Simulation summary

Compound  Case  Functional  Remark  Mean ΔE_rxn from zero up to this coverage [eV]
previously adsorbate-free noncrystalline HfO2 surface in which 5.0 oxygen atoms per nm² have been exchanged for sulfur  reaction O(surface) + 1/2 S2(g) → S(surface) + 1/2 O2(g), 1.20 nm² supercell  r2SCAN+rVV10  not checked against measurements; a rebuilt layer, which a real surface needn't reach; one patch of a glass that a learned potential made  1.81
(010)-oriented β-Ga2O3 with a hydroxylated surface (5.8 terminal and 5.8 bridging OH/nm² before exchange) on which fluorine has displaced 11.6 OH/nm²  reaction OH(surface) + 1/2 F2(g) → F(surface) + 1/2 O2(g) + 1/2 H2(g), 1.37 nm² supercell  RPBE//r2SCAN+rVV10  not checked against measurements; a rebuilt layer, which a real surface needn't reach  -0.53
bare Al(110) following bromine adsorption, 4.4 × 10¹⁴ cm⁻² Br added  reaction HBr(g) → Br(surface) + 1/2 H2(g), 0.90 nm² supercell  RPBE//r2SCAN+rVV10  r2SCAN+rVV10 missed its lab check  -1.22
(110) face of Mo carrying half a monolayer of O adatoms in threefold hollows with 2×1 periodicity, following adsorptive uptake of 10.7 Cl per nm²  reaction HCl(g) → Cl(surface) + 1/2 H2(g), 1.12 nm² supercell  rev-vdW-DF2//r2SCAN+rVV10  r2SCAN+rVV10 missed its lab check; a rebuilt layer, which a real surface needn't reach  -0.69